First-principles data

compound, space group, method, mean F–neighbor distance (9 nearest neighbors) [Å], mean H–neighbor distance (9 nearest neighbors) [Å]
La4H11F, Cm, DFT-HSE06, 2.594, 2.502